Simulation summary

We ran the RPA on a second structure type (on r2SCAN's orbitals) on strontium iodide [Fm3̄m] (type: rutile) and found that its ΔE_RPA (rutile − this phase) is -11 meV/atom and its abs(E_RPA − E_RPA(rutile-type)) is 11 meV/atom. When CaCl2 [Pbcn] is calculated with the RPA on a second structure type (on r2SCAN's orbitals), the ΔE_RPA (rutile − this phase) is 2 meV/atom and the abs(E_RPA − E_RPA(rutile-type)) is 2 meV/atom.